Calculated properties

Within DFT (r2SCAN), an O atom (bonded to 3 Ga; 2.63 Å from the defect) at an O vacancy holding one H (charge +1; as H on metal; the missing O was bonded to 1 Ga and 2 Zn; nearest metals Ga at 1.7 Å, Zn at 2.2 Å, Zn at 2.3 Å, Ga at 3.2 Å and Ga at 3.4 Å) in InGaZnO4 (amorphous) (remark: such values missed their lab check; a learned potential made the glass) is found to have a ¹⁷O quadrupole coupling constant (C_Q) of 3.84 MHz and an electric field gradient asymmetry parameter of 0.53.
Within DFT (r2SCAN), polar orthorhombic (Pca21) HfO2 with Si on 3.12% of the cation sites (stress-free, one quasi-random Hf31SiO64 cell, uniform polarization reversal through the tetragonal structure) (remark: not checked against measurements) is found to have an E_reversed − E_initial (dopants fixed in place) of 0.2 meV per formula unit and a Ps along c (ΔP/2) of 46.4 μC cm⁻².
an O vacancy with added H near the interface of amorphous SiO2 on amorphous InGaZnO4 (model 2) (0.5 Å into the amorphous InGaZnO4 from interface 1) was studied in DFT (r2SCAN) (remark: one site in one model; the passivant doesn't stay bonded at the defect; this method missed its lab check), where its O–H separation at charge state +3 equals 0.971 angstrom, its harmonic O-H stretch wavenumber, charge state +3 equals 3686 cm⁻¹, its anharmonic O-H stretch wavenumber, charge state +3 equals 3510 cm⁻¹, its harmonic ν̃(O–D) for defect charge +3 equals 2684 cm⁻¹ and its anharmonically corrected O-D stretch wavenumber for charge state +3 equals 2590 cm⁻¹.
the hcp Ru(0001) / hcp Ru(0001) interface with 7 Si atoms per nm² inserted (lower layer first, close-packed rows parallel) was studied in DFT-PBEsol (remark: the same calculation in r2SCAN missed its lab check; an idealized interface; a lower structure may exist), where its W_sep at the weakest cut equals 4.98 J m-2.
the gas-phase reaction WOBr2 → WBr2 + O was studied in ωB97M-V//PBE0-D3(BJ) (remark: not checked against measurements; a ground state's spin is unsure), where its reaction enthalpy at 298 K equals 723.1 kJ mol⁻¹.
wurtzite GaN containing 8.33 at.% lutetium relative to total cations (single-domain (0001) epitaxial film, 0% biaxial strain, alloy modeled by one Ga44Lu4N48 SQS) was studied in DFT-PBEsol (remark: the same calculation in r2SCAN+rVV10 missed its lab check), where its clamped-film piezoelectric coefficient d33,f along the film normal equals 3.04 pm/V.
layered hexagonal (held flat) Al0.67Sc0.33N with Be on 6.25% of the cation sites and compensating vacancies on 2.08% of the N sites (stress-free, one quasi-random Al29Sc16Be3N47 cell) was studied in DFT (LDA) (remark: not checked against measurements), where its a-axis length equals 3.392 angstrom and its c-axis length equals 4.233 angstrom.
Within a collision-limit estimate on PBE0-D3(BJ), the gas-phase reaction Hf(NH2)(NMe2)3 → Hf(NH2)(NMe2)2 + NMe2 (remark: not checked against measurements) is found to have an upper bound on log10(k∞/s⁻¹) at 200 °C of -21.4, an upper bound on log10(k∞/s⁻¹) at 300 °C of -14.3 and an upper bound on log10(k∞/s⁻¹) at 400 °C of -9.3.